Simulation summary

Q: What does PBE0-D3(BJ) give for the gas-phase reaction ZnCpCl → ZnCp + Cl?
A: The Zn-Cl bond distance to the departing ligand in the reactant complex is 2.098 Å, the total Wiberg-Mayer bond index to the leaving ligand is 0.57, the inverse compliance constant of the breaking bond is 244 N/m, the Bader charge of the leaving ligand in the reactant is -0.59 e and the bond snapping energy (electronic, unrelaxed fragments) is 431 kJ mol⁻¹.

Task: estimate the PBE0-D3(BJ) result for the gas-phase reaction Zn(CF3)Cl → Zn(CF3) + Cl.
Answer: Zn-Cl bond distance to the departing ligand in the reactant complex 2.070 Å, total Wiberg-Mayer bond index to the leaving ligand 0.46, inverse compliance constant of the breaking bond 266 N/m, Bader charge of the leaving ligand in the reactant -0.57 e and bond snapping energy (electronic, unrelaxed fragments) 443 kJ mol⁻¹